r²SCAN gives S-for-Cu substitution at the (112)[1-10] symmetric tilt grain boundary in the θ phase CuAl<sub>2</sub> (replacing copper 1.5 Å from the grain-boundary plane, one solute atom for every 0.83 nm²) (remark: not checked against measurements; the solute relaxes over 1 Å off that site) a segregation energy from a substitutional site in bulk CuAl2 (negative if bound) of -0.58 eV.

RPBE gives S substituting for Al at the metastable form of the coincidence interface of Al-terminated θ-CuAl2(001) with N-terminated WC-type TaN(0001) (areal solute density 1/1.08 nm⁻², commensurate 3:15 surface cells, θ = 15°, ε(TaN) = 0.1%, -3.7%) (remark: not checked against measurements; an idealized interface, with no sites tried inside the TaN; the clean interface may be only metastable; a lower structure may exist) a segregation energy from a substitutional site in bulk CuAl2 (negative if bound) (most stable site) of -0.92 eV.

rev-vdW-DF2 gives Si substituting for Al at the coincidence interface of Al-terminated θ-CuAl2(001) with two sheets of graphene (one solute per 1.08 nm² of interface, 3:20 surface-cell match, rotation angle 15°, graphene under 3.5% and -0.4% in-plane strain) (remark: not checked against measurements; an idealized interface, with no sites tried inside the graphene) a segregation energy from a substitutional site in bulk CuAl2 (negative if bound) (most stable site) of -0.15 eV.

RPBE predicts that S substituting for Cu at the coincidence interface of Al-terminated θ-CuAl2(001) with O-terminated α-quartz SiO2(0001) (areal solute density 1/1.08 nm⁻², commensurate 3:5 surface cells, θ = 15°, ε(SiO<sub>2</sub>) = 3.5%, -0.4%) (remark: not checked against measurements; an idealized interface, with no sites tried inside the SiO2; the partner has distorted; the solute relaxes over 1 Å off that site) has a segregation energy from a substitutional site in bulk CuAl2 (negative if bound) (most stable site) of -2.11 eV.

PBEsol gives P substituting for Al at the coincidence interface of Al-terminated θ-CuAl2(001) with TiN(001) (areal solute density 1/0.72 nm⁻², commensurate 1:4 surface cells, θ = 0°, ε(TiN) = 0.3%, 0.3%) (remark: not checked against measurements; an idealized interface, with no sites tried inside the TiN; the solute relaxes over 1 Å off that site) a segregation energy from a substitutional site in bulk CuAl2 (negative if bound) (most stable site) of -0.17 eV.

r²SCAN gives S substituting for Cu at the coincidence interface of Al-terminated θ-CuAl2(001) with Ti(0001) (substituting on the most compressed Cu site, one solute atom per 1.08 nm², matched at 3:15 surface cells, rotated by 15°, Ti strained by 0.1% and -3.6%) (remark: not checked against measurements; an idealized interface, with no sites tried inside the Ti; the partner has distorted; the host has moments that may be an artifact; the interface was relaxed in a higher electronic state; the solute relaxes over 1 Å off that site) a segregation energy from a substitutional site in bulk CuAl2 (negative if bound) of -2.33 eV.